Computed values

compound & case & theory & remark & Fermi energy, from the orthorhombic HfO2 VBM, at which charge states 0 and -1 are equally stable [eV] & Fermi energy, from the orthorhombic HfO2 VBM, at which charge states -1 and -2 are equally stable [eV] \\
\hline
O interstitial near the o-HfO2(100)/a-SiO2 interface & 5.6 Å into the orthorhombic HfO2 from interface 2, bonded to 3 Hf + 1 O at charge 0, bonded to 3 Hf at charge -2 & HISS & one site in one model; a metastable level in HSE06; the same calculation in HSE06 missed its lab check & 3.59 & 2.33 \\